Crystal	Symmetry	Functional	VRH shear modulus G [GPa]	Modulus of elasticity (Hill average) [GPa]	Elastic stiffness c11 [GPa]	Elastic stiffness c12 [GPa]	Elastic stiffness c44 [GPa]	Poisson's ratio (Voigt–Reuss–Hill average)
cubic Mo₃Pt	Pm3̄m	EAM (force field)	27.87	77.29	130.2	105.7	47.84	0.387